Simulation summary

We ran BEEF-vdW on Ga7CuTe9 [P1] (close pair) (remark: doubtful: it includes the strain energy of another functional's geometry) and found that its interaction energy of the pair (negative for attraction) is -2.151 eV.
When Sr2Zn5Ge3 [Cmm2] is calculated with optB86b-vdW, the density of states within about 0.4 eV of the Fermi level is 0.267 states/eV per atom.
When a (010)-oriented surface of ErPt [Pnma, no. 62] (4.4-Å-thick slab) is calculated with DFT (PBEsol), the surface energy is 1.31 J/m2.
When a neutral Zr vacancy in YZrSb [I4/mmm] (30-atom cell, from the pure elements) is calculated with DFT (r2SCAN), the formation energy is 1.30 eV.
When Pt3Al2 [P63/mmc] is calculated with MEAM (force field), the elastic constant C44 is 59.23 GPa, the Poisson's ratio (Hill average) is 0.341, the longitudinal speed of sound in a polycrystal is 4.526 km/s, the transverse speed of sound in a polycrystal is 2.223 km/s and the elastic Debye temperature is 292.7 K.
When a (100)-oriented surface of AgIn$_{2}$PSe$_{2}$ [I-4m2, no. 119] (8.4-Å-thick slab) is calculated with MS1 (remark: doubtful: it includes the strain energy of another functional's geometry), the surface energy is 0.43 J/m2.
We ran DFT (LDA) on AgCu$_{5}$ [Cmmm, no. 65] and found that its density of states within about 0.2 eV of the Fermi level is 0.292 states/eV per atom.
When the (10-10) surface of wurtzite BP [P63mc] (16.5 Å film) is calculated with DFT (PBEsol), the ionization energy is 4.88 eV.
When the point defect Ru$_\text{Hf}$[0] (13-fold site) in Hf$_{6}$RuAl$_{2}$ [P-62m, no. 189] (27-atom simulation cell, with respect to the elemental phases) is calculated with LAK (remark: doubtful: it includes the strain energy of another functional's geometry), the formation energy is 0.01 eV.
When a (110)-oriented surface of YRhPdIn [F-43m, no. 216] (7.0-Å-thick slab) is calculated with DFT (PBEsol), the work function is 3.79 eV.
We ran PBEsol+DMFT on a (100)-oriented surface of CoCrAs$_{2}$ [Pmn2$_{1}$, no. 31] (10.4-Å-thick slab) and found that its calculated band gap is 0.00 eV.
We ran SCAN+rVV10 on Mn substituting for Ge in ZrGeO4 [I41/a] (25% Mn) and found that its net spin moment of the cell is 3 μB and its largest spin moment on one atom is 2.614 μB.